Calculated properties

r2SCAN+rVV10 run on otherwise H-terminated Si(001)-(2×1) with a top layer of Ge, reaction PHC(CH3)3* → PH2* + CH2C(CH3)2(g) (β-hydride elimination; the group's β H atom goes to the P atom that bore the alkyl) at the two atoms of one dimer (Ge-PHC(CH3)3 and Ge-H), lateral cell area of 2.36 nm² finished: length of the newly formed H-P bond in the product = 1.42 angstrom